{"compound": "MoN", "space_group": "Pnma", "system": "Br_i, kick-out configuration with Br on the N site, in equilibrium with 1 bar HBr and 1 bar H2, provided no compound precipitates", "method": "RPBE on rescaled r²SCAN geometries", "remark": "not checked against measurements; the defect's cell may have distorted, which slightly raises its energy; the small cell strains the interstitial, raising its energy", "log10 of the equilibrium concentration of dissolved Br in atoms per host atom at 100 °C": -121.0, "log10 of the equilibrium concentration of dissolved Br in atoms per host atom at 400 °C": -69.6, "log10 of the equilibrium concentration of dissolved Br in atoms per host atom at 800 °C": -45.7}
{"compound": "Mo3Si", "space_group": "Pm-3n", "system": "Br_i, at 1 bar Br2, assuming no compound formation", "method": "r²SCAN+rVV10 on rescaled r²SCAN geometries", "remark": "not checked against measurements; the small cell strains the interstitial, raising its energy", "log10 of the equilibrium concentration of dissolved Br in atoms per host atom at 100 °C": -140.1, "log10 of the equilibrium concentration of dissolved Br in atoms per host atom at 400 °C": -79.9, "log10 of the equilibrium concentration of dissolved Br in atoms per host atom at 800 °C": -51.9}
{"compound": "AuAl2", "space_group": "Fm-3m", "system": "Br_i, in 1 bar HBr + 1 bar H2, provided no compound precipitates", "method": "RPBE on rescaled r²SCAN geometries", "remark": "not checked against measurements; the lowest interstitial has a host atom off its site, which may take a high barrier to reach; in the undisturbed crystal it would dissolve less, bind to vacancies much more strongly and perhaps move faster", "log10 of the equilibrium concentration of dissolved Br in atoms per host atom at 100 °C": -53.9, "log10 of the equilibrium concentration of dissolved Br in atoms per host atom at 400 °C": -31.7, "log10 of the equilibrium concentration of dissolved Br in atoms per host atom at 800 °C": -21.4}
{"compound": "TiSi2", "space_group": "Cmcm", "system": "interstitial Br, Br takes a site of Si and pushes that atom out, under 1 bar of Br2, if no compound forms", "method": "PBEsol on rescaled r²SCAN geometries", "remark": "not checked against measurements; the lowest interstitial has a host atom off its site, which may take a high barrier to reach", "log10 of the equilibrium concentration of dissolved Br in atoms per host atom at 100 °C": -102.2, "log10 of the equilibrium concentration of dissolved Br in atoms per host atom at 400 °C": -58.7, "log10 of the equilibrium concentration of dissolved Br in atoms per host atom at 800 °C": -38.5}